Calculations on phosphorus substituting for tellurium (P(Te)) in 2H-MoTe2 with r2SCAN+rVV10 yield a phosphorus Bader net charge at a total defect charge of 0 of -0.63 e and a phosphorus Bader net charge at a total defect charge of -1 of -0.68 e.
With r2SCAN meta-GGA, we obtain for a phosphorus interstitial (P(i)) in wurtzite BeO (remark: the guest may have taken a host atom's site; this charge state isn't settled) a phosphorus Bader net charge at a total defect charge of +3 of 2.32 e and a phosphorus Bader net charge at a total defect charge of -3 of -2.34 e.